{"formula": "CaCu₂Ga₂La", "sg": "P-3m1, no. 164", "xc": "r2SCAN", "σ_abs/V for a small spherical nanoparticle in water at λ = 400–700 nm [μm²/μm³]": 31, "σ_abs/V for a small spherical nanoparticle in water at λ = 700–1350 nm [μm²/μm³]": 5.1}
{"formula": "Pm₃Rb₄S₈Tm", "sg": "R-3m, no. 166", "xc": "r2SCAN+rVV10", "conduction-band density-of-states effective mass [m_0]": 0.78, "effective density of states in the conduction band at room temperature [cm⁻³]": 1.7e+19, "energy distance from the lowest conduction band to the next [eV]": 0.03, "effective mass (holes) [m_0]": 0.89, "mdh* [m_0]": 1.8, "Nv at room temperature [cm⁻³]": 5.9e+19}
{"formula": "IrAu2Zn6", "sg": "C2/m", "xc": "r2SCAN", "remark": "metallic, and in good metals electrons carry most of the heat", "Pugh ratio (K/G)": 3.19, "longitudinal wave velocity [km s⁻¹]": 4.05, "transverse speed of sound [km s⁻¹]": 1.90, "Debye velocity [km s⁻¹]": 2.14, "characteristic Debye temperature Θ [K]": 261, "minimal lattice thermal conductivity (k_min) [W m-1 K-1]": 0.73}
{"formula": "BiCa₃Te₄", "sg": "I4/mmm, no. 139", "xc": "r2SCAN+rVV10", "mean atoms-in-molecules (AIM) basin volume for Ca [Å^3]": 15.1, "mean atoms-in-molecules (AIM) basin volume for Bi [Å^3]": 29.5, "mean atoms-in-molecules (AIM) basin volume for Te [Å^3]": 46.7}